Task: estimate the DFT-PBEsol result for Sc₃Al₂BN₆ in No. 12 (remark: without LO-TO splitting).
Answer: ω_max(Γ) 1301 cm^-1